Simulation summary

Within TM, the (112̄0) face of LaYBi₂ [R3̄m, rhombohedral] (thickness t = 11.3 Å) (remark: doubtful: it includes the strain energy of another functional's geometry) is found to have a specific surface energy of 1.07 J m⁻².

Within PET-MAD-S 1.6 (machine-learned potential), the (1 0 0) face of Mo₂As₃ [P2₁/m, monoclinic] (thickness t = 12.0 Å) is found to have a specific surface energy of 1.07 J m⁻².